compound, space group, method, result
In3Ga3AlAs7 (indium gallium aluminum arsenide), R3m, DFT-r2SCAN, E_form -0.42 eV atom⁻¹
intermetallic Ta5Mo, P-3m1, SCAN+rVV10, electronic DOS in a window of about ±0.2 eV centered on the Fermi energy 1.075 states/eV per atom
BaSbH, R3m, DFT-HSE06, calculated band gap 0.93 eV
BaAuInGe2, I-4m2, DFT-r2SCAN, E_form -0.46 eV atom⁻¹